Calculated properties

[r²SCAN+rVV10] Al6P4AsSb (space group Pm), neutral As vacancy, 48-atom cell: net spin moment of the cell = 1 μB, largest spin moment on one atom = 0.192 μB
[r²SCAN+D3(BJ)] Mo4S7Te (space group P3m1), Fe substituting for Mo (site 4 of 4), 1 in 12: net spin moment of the cell = 2.024 μB, largest spin moment on one atom = 2.546 μB
[HSE06 hybrid DFT] Cr5Te6Se2 (space group C2/m), neutral Se vacancy, 26-atom cell: net spin moment of the cell = 30.23 μB, largest spin moment on one atom = 3.544 μB
[r²SCAN+D3(BJ)] CsAg₃F₆ (space group P1), neutral Agᵢ, calculated in a cell of 30 atoms (remark: doubtful: the moment doesn't fit the electron count, so bands are partly filled on this k-mesh): net spin moment of the cell = 2.715 μB, largest spin moment on one atom = 0.514 μB
[DFT-LDA] mercury(II) selenide (space group P4₂/mnm), Ag_Hg, 1-in-16 replacement (remark: doubtful): net spin moment of the cell = 0.001 μB, largest spin moment on one atom = 0.000 μB
[AK13] Sr₃Al₂P₄ (space group C2/c), Ge_P (site 1 of 2), 1-in-16 replacement: net spin moment of the cell = 0.996 μB, largest spin moment on one atom = 0.277 μB
[BEEF-vdW] InAl₆Sb₇ (space group R3m), neutral Vac_Al (site 6 of 6), calculated in a cell of 42 atoms (remark: doubtful: the moment doesn't fit the electron count, so bands are partly filled on this k-mesh): net spin moment of the cell = 0.866 μB, largest spin moment on one atom = 0.093 μB
[r2SCAN meta-GGA] Mg₄Sc₃Ag (space group P4/mmm), Ti_Sc (14-fold site), 1-in-12 replacement (remark: doubtful): net spin moment of the cell = 1.38 μB, largest spin moment on one atom = 1.623 μB
[DFT-LDA] chalcopyrite cadmium tin diphosphide (space group I4̄2d), Sc_Cd, 1-in-8 replacement (remark: doubtful): net spin moment of the cell = 0.315 μB, largest spin moment on one atom = 0.092 μB
[MS-PBEl] In5GaP2As4 (space group P3m1), neutral In-on-P antisite (next to 4 In), 36-atom cell (remark: doubtful: the moment doesn't fit the electron count, so bands are partly filled on this k-mesh): net spin moment of the cell = 1.547 μB, largest spin moment on one atom = 0.216 μB
[r²SCAN+D3(BJ)-ATM] CdZn6S7 (space group C2), neutral Zn vacancy (site 3 of 3), 28-atom cell (remark: doubtful: the moment doesn't fit the electron count, so bands are partly filled on this k-mesh): net spin moment of the cell = 1.355 μB, largest spin moment on one atom = 0.204 μB
[DFT (PBEsol)] pyrite-type tin(IV) oxide, Rh_Sn, 1-in-16 replacement: net spin moment of the cell = 1 μB, largest spin moment on one atom = 0.493 μB
[optPBE-vdW] Rb₂VAs₂ (space group Ibam), Cr_V, 1-in-6 replacement: net spin moment of the cell = 6.999 μB, largest spin moment on one atom = 2.388 μB
[DFT-LDA] Ga₂Al₂P₃Sb (space group P3m1), Ge_Al (next to 3 P and 1 Sb), dopant: Ge, 25% (remark: doubtful): net spin moment of the cell = 0.258 μB, largest spin moment on one atom = 0.139 μB
[DFT-LDA] Ga₂AlN₃ (space group Pm), neutral Vac_Ga (site 4 of 4), calculated in a cell of 48 atoms: net spin moment of the cell = 3 μB, largest spin moment on one atom = 0.687 μB
[r2SCAN meta-GGA] CsLaPbF₆ (space group P3), neutral Laᵢ, calculated in a cell of 27 atoms (remark: doubtful): net spin moment of the cell = 0.333 μB, largest spin moment on one atom = 0.061 μB
[WC] Mg₇ZnO₈ (space group Pmmm), N_O (site 1 of 4), 1-in-16 replacement: net spin moment of the cell = 1 μB, largest spin moment on one atom = 0.680 μB
[r2SCAN meta-GGA] Bi₂FeAlO₆ (space group R3̄), Co_Fe, 1-in-4 replacement (remark: not the ground state): net spin moment of the cell = 19 μB, largest spin moment on one atom = 4.065 μB
[WC] VCdI₄, neutral Va_Cd in a sheet, calculated in a cell of 36 atoms: net spin moment of the cell = 16 μB, largest spin moment on one atom = 2.887 μB
[HSE06 hybrid DFT] Mg₂Sc₃MnS₈ (space group R3̄m), neutral Mg_Sc, calculated in a cell of 28 atoms: net spin moment of the cell = 7 μB, largest spin moment on one atom = 3.916 μB
[DFT-LDA] CaGe₂O₅ (space group P1̄), In_Ge (site 1 of 3), 1-in-8 replacement: net spin moment of the cell = 1 μB, largest spin moment on one atom = 0.285 μB
[mTASK] aluminium orthovanadate (space group P2/c), Ge_Al, 1-in-4 replacement: net spin moment of the cell = 1 μB, largest spin moment on one atom = 1.065 μB
[rVV10] AgNCO (space group P21/m), Bi substituting for C, 1 in 8 (remark: doubtful: the cell isn't fully relaxed): net spin moment of the cell = 1 μB, largest spin moment on one atom = 0.546 μB
[r²SCAN+D3(BJ)-ATM] Zr₃TiS₈, neutral Vac_S (next to 1 Ti and 2 Zr) in a sheet, calculated in a cell of 36 atoms (remark: doubtful: the run may have ended in a false, metastable or unconverged electronic or spin state): net spin moment of the cell = 2 μB, largest spin moment on one atom = 0.575 μB
[HSE06 hybrid DFT] In₂Al₄P₅Sb (space group P3m1), neutral Inᵢ, calculated in a cell of 36 atoms (remark: doubtful): net spin moment of the cell = 0.500 μB, largest spin moment on one atom = 0.009 μB
[DFT (PBEsol)] FrMnF₃ (space group Pm3̄m), Cr_Mn, 1-in-6 replacement: net spin moment of the cell = 1 μB, largest spin moment on one atom = 4.250 μB
[DFT (PBEsol)] ZrVF6 (space group I4/mmm), neutral V vacancy, 32-atom cell (remark: doubtful: the moment doesn't fit the electron count, so bands are partly filled on this k-mesh): net spin moment of the cell = 2.594 μB, largest spin moment on one atom = 2.153 μB
[r²SCAN+D3(BJ)-ATM] BaAg₂TiF₈ (space group P2/m), In_Ti, 1-in-4 replacement: net spin moment of the cell = 1 μB, largest spin moment on one atom = 0.136 μB
[HSE06 hybrid DFT] Fe₇GaN₂ (space group Fm3̄m), neutral Vac_N, calculated in a cell of 40 atoms (remark: doubtful): net spin moment of the cell = 78.27 μB
[LDA+U] magnesium metavanadate (space group C2/m), Ti_V, 1-in-12 replacement: net spin moment of the cell = 1 μB, largest spin moment on one atom = 0.401 μB
[r2SCAN meta-GGA] NbIrNi₄ (space group F4̄3m), neutral Vac_Ni, calculated in a cell of 24 atoms (remark: doubtful): net spin moment of the cell = 6.465 μB
[DFT-LDA] silver tetracyanoborate (space group P4̄3m), As_C, 1-in-16 replacement: net spin moment of the cell = 1.016 μB, largest spin moment on one atom = 0.180 μB